DFT results

| Crystal | Symmetry | Functional | Remark | Result |
|---|---|---|---|---|
| S4Se2W3 | P3m1, trigonal | r²SCAN + spin-orbit coupling | The undoped crystal's own electrons and holes change the coefficient by 10 μV/K or more up to 10¹⁹ per cm³ at 900 K, and the second set's often at heavier doping and lower temperature too. Those values hang on the gap, and on giving electrons and holes the same relaxation time. r2SCAN usually makes a gap too narrow. HSE06 gives these bands a gap of 1.06 eV | intrinsic σ/τ along the a axis at 600 K 0.0043 ×10¹⁸ per Ω m s; intrinsic σ/τ along the a axis at 900 K 0.092 ×10¹⁸ per Ω m s |
| AgIn5Te8 | P-42m, tetragonal | HSE06 + spin-orbit coupling | - | σ/τ (undoped, 600 K) 0.00042 ×10¹⁸ per Ω m s; σ/τ (undoped, 900 K) 0.018 ×10¹⁸ per Ω m s |